Simulation summary

With HSE06, we obtain for a 2D slab of ZnSn2O3 a VBM depth below vacuum of 5.49 eV.